Formula; System; Theory; Remark; Bader charge of the reacting Ag atom at the transition state [e]; Bader charge of the reacting S atom at the transition state [e]; Bader charge of the reacting F atom at the transition state [e]
(111)-oriented silver with a clean surface; etch step SF6(g) → 3 F (each on 2 Ag) + SF3 (near the surface, with no covalent bond to it), where the SF3 is held as a cation (SF6 breaking its S-F bond), surface unit cell of 1.15 nm²; r²SCAN+rVV10; a structure isn't fully relaxed; 0.11; 3.10; -0.60